HSE06 hybrid DFT run on monoclinic HfO2 in P21/c, Nb on Hf's site next to Sn on Hf's site, charge 0, spin 1/2, about C1 symmetry, nucleus: Hf with 7 O at 2.05 to 2.25 Å, 3.4 Å from the atom with the most spin finished: N↑ − N↓ in the atom's Voronoi cell = 0.007 electrons, d-orbital spin population in the atom's PAW sphere = 0.006 electrons
DD-PBE0 on HSE06 geometries run on 4H-SiC in P63mc, beryllium replacing silicon neighboring fluorine replacing carbon (BeSi–FC), 4H polytype, charge 0, spin 1/2, on the hexagonal site of Si and the quasi-cubic site of C, about C1 symmetry, nucleus: Si with 3 C at 1.85 to 1.86 Å, with the most spin (remark: this charge is never the stable one) finished: N↑ − N↓ in the atom's Voronoi cell = 0.420 electrons